Computed values

With r²SCAN, we obtain for an O atom (bonded to 2 In and 1 Zn; to 2 In, 1 Ga and 1 Zn without the defect; 2.51 Å from the defect) at an O vacancy (charge +2; the missing O was bonded to 2 In and 2 Ga; nearest metals Ga at 2.2 Å, In at 2.3 Å, Ga at 2.3 Å, In at 2.7 Å and Zn at 3.0 Å) in amorphous-phase InGaZnO4 (remark: such values missed their lab check; a learned potential made the glass; includes a lasting rearrangement of the glass) a C_Q(¹⁷O) of 5.13 MHz and an electric-field-gradient (EFG) asymmetry η of 0.28.